Task: estimate the transition-state theory on optB88-vdW//r2SCAN+rVV10 result for the reaction O-H* + PH2(tBu) → O-PH(tBu)* + H2 (PH2(tBu) = (tert-butyl)phosphine) on a-HfO₂ slab with 6.7 surface OH per nm² (surface cell area 1.19 nm², p = 10 Pa) (remark: r2SCAN+rVV10 missed its lab check on sticking probabilities; one patch of a glass that a learned potential made; other bonds change too; with estimated vibrations).
Answer: log₁₀ of the net reaction rate per surface site (s⁻¹) at 150 °C, side reactions ignored -15.1, log₁₀ of the net reaction rate per surface site (s⁻¹) at 250 °C, side reactions ignored -12.4, log₁₀ of the net reaction rate per surface site (s⁻¹) at 350 °C, side reactions ignored -10.6 and log₁₀ of the net reaction rate per surface site (s⁻¹) at 450 °C, side reactions ignored -9.3

Q: What does rev-vdW-DF2 give for outward H diffusion at Al₃Ti(110) (Al-terminated) (H_sub → H_ads at 1.4 atoms nm⁻², minimum-energy sites, subsurface site taken within the first 2.15 Å) (remark: not checked against measurements)?
A: The overall activation barrier Ea (not ZPE-corrected) is 0.25 eV, the zero-point energy correction to the barrier is 0 eV and the pre-exp. factor (300 °C) is 7.6e+12 s⁻¹.

Task: estimate the r2SCAN+rVV10 result for H2O adsorbed on hydroxylated wurtzite ZnO(10-10), with 3.0 terminal OH, 3.0 bridging OH and 3.0 H2O per nm² (0.75 intact molecules per nm²) (remark: not checked against measurements).
Answer: ΔE_ads (negative means binding) -0.66 eV

Task: estimate the rev-vdW-DF2 with HSE06 band edges result for interstitial Pd in zinc-blende AlAs (F-43m) (with the pure elements as reservoirs) (remark: a lower state may be missing; not checked against measurements).
Answer: formation energy (EF = Eg/2) 0.88 eV and defect charge state q (EF at midgap) 0.00 e

Task: estimate the scalar-relativistic r2SCAN result for the B + Sc system (two neutral atoms in free space) (lowest state identified, spin-unrestricted SCF).
Answer: Nα − Nβ at R = 0.8 Å 0.00, Nα − Nβ at R = 0.9 Å 0.00, Nα − Nβ at R = 1 Å 0.00, Nα − Nβ at R = 1.1 Å 0.00, Nα − Nβ at R = 1.2 Å 0.00 and Nα − Nβ at R = 1.3 Å 0.00

Q: What does ωB97M-V//ωB97X-D3(BJ) give for gaseous Mo(EtCp) (name: (ethylcyclopentadienyl)molybdenum)?
A: The 2S+1 (ground state) is 6.

Task: estimate the DFT (r2SCAN) result for an In atom (bonded to 6 O; 2.70 Å from the defect) at interstitial H (charge +1; as a hydroxyl; nearest metals In at 2.5 Å, In at 2.7 Å, In at 2.7 Å, In at 2.7 Å and Zn at 2.7 Å) in amorphous multicomponent oxide with In, Ga and Zn cations in a mole ratio of 2:2:1 (remark: such values missed their lab check, which had only other elements; a learned potential made the glass; includes a lasting rearrangement of the glass).
Answer: C_Q(¹¹⁵In) -154 MHz and η (EFG) 0.64

Q: What does r2SCAN+rVV10 give for EtSH adsorbed on bare TiN(100) (coverage 0.86 per nm², intact)?
A: The net Bader charge of the adsorbate is -0.02 e and the adsorbate-induced work-function shift, Δφ is -0.43 eV.